Zr2CuAu in Pmma / r2SCAN / ratio of absorption cross-section to particle volume for a small sphere suspended in water at wavelengths of 400 to 700 nm: 11 μm²/μm³ / ratio of absorption cross-section to particle volume for a small sphere suspended in water at wavelengths of 700 to 1350 nm: 4.7 μm²/μm³
La3Ga2Si2 in C2/m / r2SCAN / ratio of absorption cross-section to particle volume for a small sphere suspended in water at wavelengths of 400 to 700 nm: 13 μm²/μm³ / ratio of absorption cross-section to particle volume for a small sphere suspended in water at wavelengths of 700 to 1350 nm: 5.1 μm²/μm³
CoSn-type NiIn / r2SCAN / ratio of absorption cross-section to particle volume for a small sphere suspended in water at wavelengths of 400 to 700 nm: 21 μm²/μm³ / ratio of absorption cross-section to particle volume for a small sphere suspended in water at wavelengths of 700 to 1350 nm: 4.5 μm²/μm³
Ag2Ga3 in Fdd2 / r2SCAN / ratio of absorption cross-section to particle volume for a small sphere suspended in water at wavelengths of 400 to 700 nm: 8.4 μm²/μm³ / ratio of absorption cross-section to particle volume for a small sphere suspended in water at wavelengths of 700 to 1350 nm: 2.2 μm²/μm³
MoAl3 in Immm / r2SCAN / ratio of absorption cross-section to particle volume for a small sphere suspended in water at wavelengths of 400 to 700 nm: 6.5 μm²/μm³ / ratio of absorption cross-section to particle volume for a small sphere suspended in water at wavelengths of 700 to 1350 nm: 3.6 μm²/μm³
MgRhPtSn in I-4m2 / r2SCAN / ratio of absorption cross-section to particle volume for a small sphere suspended in water at wavelengths of 400 to 700 nm: 17 μm²/μm³ / ratio of absorption cross-section to particle volume for a small sphere suspended in water at wavelengths of 700 to 1350 nm: 6.6 μm²/μm³
Ca2ZnIn in P4/mmm / r2SCAN / ratio of absorption cross-section to particle volume for a small sphere suspended in water at wavelengths of 400 to 700 nm: 26 μm²/μm³ / ratio of absorption cross-section to particle volume for a small sphere suspended in water at wavelengths of 700 to 1350 nm: 7.1 μm²/μm³
Sr3RhGe3 in Cmcm / r2SCAN / ratio of absorption cross-section to particle volume for a small sphere suspended in water at wavelengths of 400 to 700 nm: 18 μm²/μm³ / ratio of absorption cross-section to particle volume for a small sphere suspended in water at wavelengths of 700 to 1350 nm: 5.2 μm²/μm³
Ca2YAu2 in P4/mbm / r2SCAN / ratio of absorption cross-section to particle volume for a small sphere suspended in water at wavelengths of 400 to 700 nm: 34 μm²/μm³ / ratio of absorption cross-section to particle volume for a small sphere suspended in water at wavelengths of 700 to 1350 nm: 4.9 μm²/μm³
Hf4NbZn3 in P4/mmm / r2SCAN / ratio of absorption cross-section to particle volume for a small sphere suspended in water at wavelengths of 400 to 700 nm: 13 μm²/μm³ / ratio of absorption cross-section to particle volume for a small sphere suspended in water at wavelengths of 700 to 1350 nm: 5.4 μm²/μm³
Zr2Cu3AuAl2 in P3m1 / r2SCAN / ratio of absorption cross-section to particle volume for a small sphere suspended in water at wavelengths of 400 to 700 nm: 12 μm²/μm³ / ratio of absorption cross-section to particle volume for a small sphere suspended in water at wavelengths of 700 to 1350 nm: 4.9 μm²/μm³
Ca4Rh in I41/amd / r2SCAN / ratio of absorption cross-section to particle volume for a small sphere suspended in water at wavelengths of 400 to 700 nm: 42 μm²/μm³ / ratio of absorption cross-section to particle volume for a small sphere suspended in water at wavelengths of 700 to 1350 nm: 7.3 μm²/μm³
Ti2NH in P3m1 / r2SCAN / ratio of absorption cross-section to particle volume for a small sphere suspended in water at wavelengths of 400 to 700 nm: 17 μm²/μm³ / ratio of absorption cross-section to particle volume for a small sphere suspended in water at wavelengths of 700 to 1350 nm: 4.9 μm²/μm³
Sc4Ru2Zn in R-3m / r2SCAN / ratio of absorption cross-section to particle volume for a small sphere suspended in water at wavelengths of 400 to 700 nm: 15 μm²/μm³ / ratio of absorption cross-section to particle volume for a small sphere suspended in water at wavelengths of 700 to 1350 nm: 4.7 μm²/μm³
ZrTiCSe in P-6m2 / r2SCAN / ratio of absorption cross-section to particle volume for a small sphere suspended in water at wavelengths of 400 to 700 nm: 18 μm²/μm³ / ratio of absorption cross-section to particle volume for a small sphere suspended in water at wavelengths of 700 to 1350 nm: 6.3 μm²/μm³
Sr2Pd5Ag12 in R-3m / r2SCAN / ratio of absorption cross-section to particle volume for a small sphere suspended in water at wavelengths of 400 to 700 nm: 27 μm²/μm³ / ratio of absorption cross-section to particle volume for a small sphere suspended in water at wavelengths of 700 to 1350 nm: 5.9 μm²/μm³
Pt8Sn in I4/mmm / r2SCAN / ratio of absorption cross-section to particle volume for a small sphere suspended in water at wavelengths of 400 to 700 nm: 15 μm²/μm³ / ratio of absorption cross-section to particle volume for a small sphere suspended in water at wavelengths of 700 to 1350 nm: 3.5 μm²/μm³
La3Ir2Pd2Si4 in Immm / r2SCAN / ratio of absorption cross-section to particle volume for a small sphere suspended in water at wavelengths of 400 to 700 nm: 16 μm²/μm³ / ratio of absorption cross-section to particle volume for a small sphere suspended in water at wavelengths of 700 to 1350 nm: 6.6 μm²/μm³
MgZnSn in P63mc / r2SCAN / ratio of absorption cross-section to particle volume for a small sphere suspended in water at wavelengths of 400 to 700 nm: 6.2 μm²/μm³ / ratio of absorption cross-section to particle volume for a small sphere suspended in water at wavelengths of 700 to 1350 nm: 2.6 μm²/μm³
BaPt2Cu in R3m / r2SCAN / ratio of absorption cross-section to particle volume for a small sphere suspended in water at wavelengths of 400 to 700 nm: 17 μm²/μm³ / ratio of absorption cross-section to particle volume for a small sphere suspended in water at wavelengths of 700 to 1350 nm: 5.6 μm²/μm³
Y3Co2In in P4/mmm / r2SCAN / ratio of absorption cross-section to particle volume for a small sphere suspended in water at wavelengths of 400 to 700 nm: 12 μm²/μm³ / ratio of absorption cross-section to particle volume for a small sphere suspended in water at wavelengths of 700 to 1350 nm: 6.6 μm²/μm³
La2GaAl3 in Fmmm / r2SCAN / ratio of absorption cross-section to particle volume for a small sphere suspended in water at wavelengths of 400 to 700 nm: 15 μm²/μm³ / ratio of absorption cross-section to particle volume for a small sphere suspended in water at wavelengths of 700 to 1350 nm: 5.6 μm²/μm³
NdNi2Bi2 in P4/nmm / r2SCAN / ratio of absorption cross-section to particle volume for a small sphere suspended in water at wavelengths of 400 to 700 nm: 17 μm²/μm³ / ratio of absorption cross-section to particle volume for a small sphere suspended in water at wavelengths of 700 to 1350 nm: 6.4 μm²/μm³
BaCa2Ag2 in I4/mmm / r2SCAN / ratio of absorption cross-section to particle volume for a small sphere suspended in water at wavelengths of 400 to 700 nm: 61 μm²/μm³ / ratio of absorption cross-section to particle volume for a small sphere suspended in water at wavelengths of 700 to 1350 nm: 4.8 μm²/μm³
Sr4Zn6F19 in I23 / r2SCAN / ratio of absorption cross-section to particle volume for a small sphere suspended in water at wavelengths of 400 to 700 nm: 0.95 μm²/μm³ / ratio of absorption cross-section to particle volume for a small sphere suspended in water at wavelengths of 700 to 1350 nm: 9.6 μm²/μm³
Ca2Ni3Ge2 in Pmma / r2SCAN / ratio of absorption cross-section to particle volume for a small sphere suspended in water at wavelengths of 400 to 700 nm: 25 μm²/μm³ / ratio of absorption cross-section to particle volume for a small sphere suspended in water at wavelengths of 700 to 1350 nm: 5.3 μm²/μm³
Y3PtAg2In3 in P-62m / r2SCAN / ratio of absorption cross-section to particle volume for a small sphere suspended in water at wavelengths of 400 to 700 nm: 18 μm²/μm³ / ratio of absorption cross-section to particle volume for a small sphere suspended in water at wavelengths of 700 to 1350 nm: 6.0 μm²/μm³
Hf3IrZn2 in P-3m1 / r2SCAN / ratio of absorption cross-section to particle volume for a small sphere suspended in water at wavelengths of 400 to 700 nm: 16 μm²/μm³ / ratio of absorption cross-section to particle volume for a small sphere suspended in water at wavelengths of 700 to 1350 nm: 4.5 μm²/μm³
YPdGa2 in Cmcm / r2SCAN / ratio of absorption cross-section to particle volume for a small sphere suspended in water at wavelengths of 400 to 700 nm: 18 μm²/μm³ / ratio of absorption cross-section to particle volume for a small sphere suspended in water at wavelengths of 700 to 1350 nm: 5.7 μm²/μm³
MnNiRhGe in I-4m2 / r2SCAN / ratio of absorption cross-section to particle volume for a small sphere suspended in water at wavelengths of 400 to 700 nm: 15 μm²/μm³ / ratio of absorption cross-section to particle volume for a small sphere suspended in water at wavelengths of 700 to 1350 nm: 5.8 μm²/μm³
NiCu12Au3 in P4/mmm / r2SCAN / ratio of absorption cross-section to particle volume for a small sphere suspended in water at wavelengths of 400 to 700 nm: 24 μm²/μm³ / ratio of absorption cross-section to particle volume for a small sphere suspended in water at wavelengths of 700 to 1350 nm: 2.6 μm²/μm³
YCu4Sn in F-43m / r2SCAN / ratio of absorption cross-section to particle volume for a small sphere suspended in water at wavelengths of 400 to 700 nm: 13 μm²/μm³ / ratio of absorption cross-section to particle volume for a small sphere suspended in water at wavelengths of 700 to 1350 nm: 3.2 μm²/μm³